Q: What does r2SCANh give for SrZn₁₅S₁₆ in No. 7?
A: The calculated energy gap is 3.2 eV.

Q: What does HSE give for Na₈Mg₂In₄SnGeTeSe₄S₁₁ in No. 1?
A: The calculated energy gap is 2.5 eV.

Task: estimate the HSE06 with spin-orbit coupling result for Al₃BC₃ in No. 161.
Answer: calculated energy gap 1.9 eV

Task: estimate the r²SCAN result for TlPbIn9Hf3(BO3)14 in R3.
Answer: calculated energy gap 2.3 eV